Simulation summary

We ran HSE06 hybrid DFT on a P vacancy with added O near the interface of Al2O3 on In-terminated InP(001) (2.0 Å into the InP from interface 1, the upper cation-terminated (001) face of InP against Al2O3) (remark: one site in one model; shallow levels aren't counted; includes a wider rearrangement of the stack) and found that its stable charge state q at EF = EV (InP) is 1 e and its stable defect charge state at EF = EC of InP is -1 e.